Computed values

Compound, Case, Functional, Remark, Result
Zr dopant on the Hf site at the 180° (100) domain wall in orthorhombic Pca2_1 HfO2, "defect at (0, 0, 0) of the nonpolar prototype cell, charge state 0, one per 51 Å² of a wall that preserves the tetragonal pattern and polar-layer registry and moves with each O staying in its cation tetrahedron", LDA on r2SCAN+rVV10 geometries, not checked against measurements; the fixed cell favours places midway through a step; depends on the cell's width, "activation energy of the single wall step that crosses the defect, taken in the easier direction 0.260 eV; energy barrier for the domain wall to step through the defect in the harder direction 0.260 eV; overall activation energy for the domain wall to cross the defect, easier direction 0.323 eV; overall DW propagation barrier across the defect site (harder direction) 0.324 eV"
the gas-phase dissociation V(SiH3)Cl3 → V(SiH3)Cl2 + Cl, -, B2GP-PLYP-D3(BJ)//ωB97X-D3(BJ), not checked against measurements; spin-contaminated, bond dissociation energy D_0 3.42 eV
SiHF3 on the Si-terminated (10-12) surface of TaSi2, -, detailed balance with unit sticking on optB88-vdW//rev-vdW-DF2, "the same calculation in rev-vdW-DF2 missed its lab check on binding energies; some starts fell apart, so it may be short-lived", log10(kd/s⁻¹) for desorption at 200 °C 12.3; log10(kd/s⁻¹) for desorption at 300 °C 12.7; log10(kd/s⁻¹) for desorption at 400 °C 12.9
"native oxide of molybdenum, modeled as amorphous MoO3 with 4.1 OH per nm²", "reaction O-H* + MoF6 → O-MoF5* + HF, A = 1.46 nm², P = 10 Pa", transition-state theory on HSE06-D3(BJ)//r2SCAN+rVV10, "r2SCAN+rVV10 missed its lab check on sticking probabilities; a higher saddle may lie on the way; an unconfirmed saddle; an upper limit; from a constrained structure, not a true saddle; one patch of a glass that a learned potential made", "Arrhenius activation energy referenced to the adsorbed state at 250 °C 0.73 eV; log10 of the first-order rate constant for reaction of the adsorbed species, in s⁻¹, at 250 °C 6.3; log10 of the reactive uptake coefficient at 250 °C -11.8"